| Crystal | Functional | Remark | log10 of the forward rate constant in s⁻¹ at 200 °C | log10 of the forward rate constant in s⁻¹ at 300 °C | log10 of the forward rate constant in s⁻¹ at 400 °C | Common logarithm of the rate constant of the back reaction in s⁻¹ per site, at 300 °C and unit coverages |
|---|---|---|---|---|---|---|
| loss of a C atom from CCCCC* to the Mo(110) surface, leaving CCCC* + C* | harmonic transition-state theory on rev-vdW-DF2 | this method missed its lab check on barriers | 4.9 | 6.4 | 7.4 | -0.1 |